r2SCAN run on Mg4Zn2Ga5 (P2/m) finished: bulk modulus = 60 GPa
r2SCAN run on scandium hafnium titanium phosphide (ScHf₂TiP₄) (P2/m) finished: bulk modulus = 123 GPa
r2SCAN run on Ba2Mg3H10 (C2/m) finished: bulk modulus = 41 GPa
r2SCAN run on TaNiP (Pnma) finished: bulk modulus = 248 GPa
r2SCAN run on strontium lanthanum palladium arsenide (SrLaPd₂As₂) (P-3m1) finished: bulk modulus = 82 GPa
r2SCAN run on rubidium platinum oxide (RbPtO₂) (Cmcm) finished: bulk modulus = 33 GPa
r2SCAN run on Zr₂NiAl₃ intermetallic (R-3m) finished: bulk modulus = 131 GPa
r2SCAN run on Ca₂ZrTiGe₂O₁₀ (P-1) finished: bulk modulus = 118 GPa